crystal; case; theory; remark; migration barrier of the pair of substitutional Hf and a vacancy on Rh sites (along [-101]) [eV]; migration barrier of the pair of substitutional Hf and a vacancy on Rh sites (along [1-21]) [eV]
Hf diffusing along the Rh(111)/TiN(111) CSL interface (Ti termination); lattices matched 16:13 by surface cells, in-plane rotation 13.9°, TiN lattice strained to fit by -0.4% and -0.4%; RPBE; "the same calculation in r2SCAN missed its lab check; an idealized interface; metastable, as the host can rebuild around the defect"; 1.74; 1.74